Simulation summary

A (110) slab of MgBF5 (C2/c) was studied in r2SCAN, where its surface energy per unit area equals 0.28 J m⁻².
A (0001) slab of CuBiP2S6 (R-3) was studied in r²SCAN+rVV10, where its surface energy per unit area equals 0.13 J m⁻².
The (331) surface of Co2NbGa (Fm-3m) was studied in r²SCAN+rVV10, where its surface energy per unit area equals 2.97 J m⁻².
A (100) slab of Ga2Zr3 (P4/mbm) was studied in r2SCAN, where its surface energy per unit area equals 1.90 J m⁻².
Within r2SCAN, the (110) surface of NaTaSiO5 (C2/c) is found to have a surface energy per unit area of 1.16 J m⁻².
Within LDA, a (110) slab of WGeAs (C2/m) is found to have a surface energy per unit area of 1.78 J m⁻².
Within r2SCAN, a (110) slab of TaMg15Si16O48 (Cm) is found to have a surface energy per unit area of 0.80 J m⁻².
Within r²SCAN+rVV10, a (310) slab of spinel Sc2MgTe4 is found to have a surface energy per unit area of 0.61 J m⁻².
A (100) slab of SnZnCu2SeS3 (P1) was studied in r2SCAN, where its surface energy per unit area equals 0.48 J m⁻².
A (10-13) slab of Ni3Ta4 (P6/mmm) (spin polarisation off) was studied in PBEsol, where its surface energy per unit area equals 2.69 J m⁻².
Within r2SCAN, a (010) slab of AuPd2Hf2 (Cmcm) is found to have a surface energy per unit area of 1.65 J m⁻².
Within r2SCAN, the (111) surface of YAl (Pm-3m) is found to have a surface energy per unit area of 1.28 J m⁻².
A (110) slab of Al2SeS2 (I4_1md) was studied in r2SCAN, where its surface energy per unit area equals 0.53 J m⁻².
Within PBEsol, a (110) slab of Zr2N (P4_2/mnm) is found to have a surface energy per unit area of 2.24 J m⁻².
The (201) surface of Fe2Pt5 (C2/c) was studied in r2SCAN, where its surface energy per unit area equals 1.66 J m⁻².
A (10-13) slab of HfNi2Sb (P6_3/mmc) (spin polarisation off) was studied in r²SCAN+rVV10, where its surface energy per unit area equals 1.96 J m⁻².
Within r2SCAN, a (11-20) slab of Pt8CaBa7Te8O48 (P312) is found to have a surface energy per unit area of 1.68 J m⁻².
The (101) surface of ErZnAsO (P4/nmm) was studied in r2SCAN, where its surface energy per unit area equals 0.97 J m⁻².
A (001) slab of lanarkite-type MoPb2O5 was studied in r2SCAN, where its surface energy per unit area equals 0.38 J m⁻².
A (11-21) slab of Al3Zr5N (P6_3/mcm) was studied in r2SCAN, where its surface energy per unit area equals 1.92 J m⁻².
Within r2SCAN, a (110) slab of BiPd6Tm (Fm-3m) is found to have a surface energy per unit area of 1.41 J m⁻².
Within r2SCAN, the (107) surface of La2InO2 (I4/mmm) is found to have a surface energy per unit area of 0.85 J m⁻².
Within r2SCAN, the (0001) surface of Y2Ni12Si7 (P-6) (no spin) is found to have a surface energy per unit area of 2.06 J m⁻².
Within r2SCAN, a (11-21) slab of ReZrSi (P-62m) is found to have a surface energy per unit area of 2.63 J m⁻².
A (332) slab of Ga4Co4Ho3 (I-43m) (spin polarisation off) was studied in r2SCAN, where its surface energy per unit area equals 1.70 J m⁻².
A (0001) slab of GaInO2 (R-3m) was studied in r2SCAN, where its surface energy per unit area equals 0.54 J m⁻².
Within r2SCAN, the (111) surface of Ti3MoRe2 (Cmmm) is found to have a surface energy per unit area of 2.81 J m⁻².
Within r2SCAN, a (310) slab of Hf4LiN5 (I4/m) is found to have a surface energy per unit area of 1.54 J m⁻².
A (011) slab of Fe3MnBi4O12 (P1) was studied in r2SCAN (remark: may be polar), where its surface energy per unit area equals 0.66 J m⁻².
A (010) slab of IrNi3Sc4 (Pmmm) (spin polarisation off) was studied in r2SCAN, where its surface energy per unit area equals 1.56 J m⁻².
Within r2SCAN, a (102) slab of Al2HgS4 (I-4) is found to have a surface energy per unit area of 0.62 J m⁻².
Within r2SCAN, a (02-21) slab of Fe3MnZr2 (R-3m) is found to have a surface energy per unit area of 2.32 J m⁻².